Computed values

Calculations on Yb(OH)2Cl [P21/m] with r2SCAN+rVV10 yield an elastic stiffness C46 of 5.0 GPa.
Calculations on rhombohedral Ca8LaPt6 [R-3, no. 148] with r2SCAN meta-GGA yield a volume-specific absorption cross-section σ_abs/V of a small sphere in H₂O (400–700 nm) of 23 μm²/μm³ and a volume-specific absorption cross-section σ_abs/V of a small sphere in H₂O (700–1350 nm) of 7.5 μm²/μm³.
Calculations on Ca2Au7Al3 [P2/m] with r2SCAN meta-GGA yield an average Ca Bader charge of 1.48 e, an average Au Bader charge of -1.10 e and an average Al Bader charge of 1.59 e.
With r2SCAN+rVV10, we obtain for cubic Pd3Te4 [Fd-3m, no. 227] an elastic stiffness C11 of 104 GPa, an elastic stiffness C12 of 76.8 GPa and an elastic stiffness C44 of 17.4 GPa.
With r2SCAN meta-GGA, we obtain for orthorhombic Rh3SiV2 [Cmmm, no. 65] a ħω_p of 3.00 eV, an rms Fermi velocity ⟨v_F²⟩^(1/2) of 3.36 ×10⁵ m/s, a ρλ of 20.8 ×10⁻¹⁶ Ω m², a lowest Drude plasma frequency of 1.62 eV, a maximum Drude plasma frequency of 4.04 eV and a resistivity–mean free path product along the best axis of 12.7 ×10⁻¹⁶ Ω m².
With r2SCAN+rVV10 shifted to the HSE06 gap, we obtain for monoclinic Ba3Br2S4 [C2/c, no. 15] a photon energy hν at the 1 per micron onset of direct absorption of 3.46 eV, a theoretical optical absorption onset relative to E_g of 0.16 eV, a photon energy hν at the 10 per micron onset of direct absorption of 4.07 eV, an α at 589 nm (direct transitions only) of 0.00 per μm and a maximum theoretical PV efficiency for a 0.5-micrometer-thick absorber (direct absorption only) of 1.4 %.
With HSE06 hybrid DFT, we obtain for tetragonal Bi2NiO6 [P42/mnm, no. 136] a theoretical E_gap of 0.57 eV.
Calculations on orthorhombic FeNbSi2 [Pbam, no. 55] with r2SCAN meta-GGA yield a formation energy per atom of -0.48 eV/atom.
Calculations on tetragonal GeHgSb2 [I-42d, no. 122] with r2SCAN+rVV10 yield a g(E_F) of 0.024 per eV per atom.
With r2SCAN+rVV10, we obtain for Y3AlC3 [Pmma] a free-carrier plasma energy without interband screening of 3.26 eV, a minimum unscreened plasma energy over polarizations of 2.31 eV, a first (lowest) plasmon energy of 14.57 eV, a fraction of incident sunlight absorbed by an opaque specimen of 54 %, a visible transmittance T_vis at a film thickness of 10 nm of 39 % and a width of the photon-energy range with hyperbolic dispersion of 0.00 eV.
With r2SCAN+rVV10, we obtain for monoclinic MnMo2S2Se4 [Cc, no. 9] a formation energy per atom of -0.71 eV/atom.
With r2SCAN meta-GGA, we obtain for orthorhombic AgGeInS3 [Cmcm, no. 63] an energy above the ground-state hull of 97 meV/atom, an energy of cohesion of 3.39 eV/atom and a density ρ of 4.99 g/cm3.